Simulation summary

formula & case & functional & remark & result \\
\hline
conversion of surface-bound Me-amd and NH$_3$ into surface-bound HMe-amd and NH$_2$ on ruthenium (10-11) & HMe-amd: N,N'-dimethylacetamidine, Me-amd: N,N'-dimethylacetamidinate & harmonic transition-state theory on r2SCAN+rVV10//rev-vdW-DF2 & the same calculation in rev-vdW-DF2 missed its lab check on barriers; the barrier may be too low, as DFT didn't follow the whole path & 200 °C forward rate constant per site at unit coverages, log10(k/s⁻¹) 2.1; 300 °C forward rate constant per site at unit coverages, log10(k/s⁻¹) 3.7; 400 °C forward rate constant per site at unit coverages, log10(k/s⁻¹) 4.8; log10 of the reverse rate constant in s⁻¹ at 300 °C, per site at unit coverages 5.4 \\
MoO$_2$(CH$_3$)Cl* → MoO$_2$Cl* + CH$_3$* on Mo(321) & - & harmonic transition-state theory on rev-vdW-DF2 & this method missed its lab check on barriers; the barrier may be too low, as DFT didn't follow the whole path & log10(k$_f$/s⁻¹) at 200 °C 10.4; log10(k$_f$/s⁻¹) at 300 °C 10.8; log10(k$_f$/s⁻¹) at 400 °C 11.0; log10 of the reverse rate constant in s⁻¹ at 300 °C, per site at unit coverages 4.9 \\